At the r2SCAN meta-GGA level, GaGe6As [I-42m, no. 121] (temperature: 300) shows a highest principal lattice thermal conductivity (LTC) at 300 K from an r2SCAN phonon BTE calculation of 36.55 W/(m K), a directionally averaged lattice thermal conductivity κl at 300 K for a monoisotopic composition (Peierls–Boltzmann equation, r2SCAN) of 38.33 W/(m K), a four-phonon (4ph) share of scattering among the phonons responsible for heat transport at 300 K from the Peierls–Boltzmann equation in r2SCAN of 7.8 %, a Λ50 at 300 K (phonon BTE, r2SCAN) of 219.9 nm, a κph,a (300 K, r2SCAN BTE) of 36.55 W/(m K) and a κph(300 K) parallel to b from the Peierls–Boltzmann equation at the r²SCAN level of 36.55 W/(m K).